We ran r2SCAN on a neutral Ba vacancy in Ba2PdZn3Ga4 (P-4m2) (vs. pure elements, 30 atoms/cell) and found that its formation energy is 3.29 eV.
When a neutral Ir-on-Mn antisite in Nb2Mn3Ir (P63/mmc) (36-atom cell, from the pure elements) is calculated with PBEsol (remark: doubtful: the cells may be in different spin or electronic states, so their differences needn't come from the stated change), the formation energy is -0.25 eV.